DFT results

We ran MS2 on trigonal TlMgSbBr6 in P-31c and found that its harmonic mean of the directional hole effective masses is 1.242 m_e.
We ran SCAN+rVV10 on ScAg5As in P4/mmm (+1% biaxial strain in the (001) plane) and found that its calculated band gap Eg is 0.00 eV.